## H5NBr2 (Imm2), at 6 GPa
HSE06+D3 results
remark: without LO-TO splitting
highest phonon wavenumber at q = 0 (without LO–TO splitting): 3294 cm-1

## cubic Al4 Sc1 Y1 (F4̄3m)
GGA-PBEsol results
remark: without LO-TO splitting
highest phonon wavenumber at q = 0 (without LO–TO splitting): 432 cm-1

## tetragonal Co2 La2 Pb1 Si1 (P4mm)
GGA-PBEsol results
remark: without LO-TO splitting
highest phonon wavenumber at q = 0 (without LO–TO splitting): 314 cm-1

## Zn7S2Te5 (R3m)
PET-MAD-S 1.6 (machine-learned potential) results
remark: without LO-TO splitting
highest phonon wavenumber at q = 0 (without LO–TO splitting): 313 cm-1

## rhombohedral Ba3 O8 Sb2 (R3̄m), (0001) biaxial strain, ε = +1.2%
HSE results
remark: without LO-TO splitting
highest phonon wavenumber at q = 0 (without LO–TO splitting): 793 cm-1

## trigonal C4 Hf1 Sn2 Ti1 (P3m1), (112̄0) biaxial strain, ε = -3%
GGA-PBEsol results
remark: without LO-TO splitting
highest phonon wavenumber at q = 0 (without LO–TO splitting): 756 cm-1

## Ca4PbTe5 (I4/mmm), at 0.5 GPa
GGA-PBEsol results
remark: without LO-TO splitting
highest phonon wavenumber at q = 0 (without LO–TO splitting): 189 cm-1

## BeCdZn2S4 (R3m), +3% biaxial strain in the (0001) plane
GGA-PBEsol results
remark: without LO-TO splitting
highest phonon wavenumber at q = 0 (without LO–TO splitting): 595 cm-1